transition-state theory on PBEsol with r2SCAN+rVV10's prefactor run on single Cu adatom at a close-packed Cu(100) step with Ni occupying half of the edge sites in alternation (remark: the same calculation in r2SCAN+rVV10 missed its lab check on barriers; the added element's arrangement is assumed; the prefactor is assumed, and may be tenfold off) finished: per-path rate constant for interlayer exchange down the step at 25 °C = 16 s⁻¹, per-path rate constant for interlayer exchange down the step at 100 °C = 3100 s⁻¹, per-path rate constant for interlayer exchange down the step at 250 °C = 1.3e+06 s⁻¹, per-path rate constant for interlayer exchange down the step at 400 °C = 3.5e+07 s⁻¹
transition-state theory on PBEsol with r2SCAN+rVV10's prefactor run on a single Ir adatom at a B step (with a triangular microfacet), with Ta in every second site of its edge, of Ir(111) (remark: the same calculation in r2SCAN+rVV10 missed its lab check on barriers; the added element's arrangement is assumed; the prefactor is assumed, and may be tenfold off) finished: per-path rate constant for interlayer exchange down the step at 25 °C = 330000 s⁻¹, per-path rate constant for interlayer exchange down the step at 100 °C = 8e+06 s⁻¹, per-path rate constant for interlayer exchange down the step at 250 °C = 3e+08 s⁻¹, per-path rate constant for interlayer exchange down the step at 400 °C = 2.3e+09 s⁻¹